[DFT (PBEsol)] an SnS-type monolayer of PbGeSSe (Ge and S above, Pb and Se below), uniform polarization reversal at fixed lattice (remark: not checked against measurements): barrier to polarisation reversal = 178.50 meV per 4-atom cell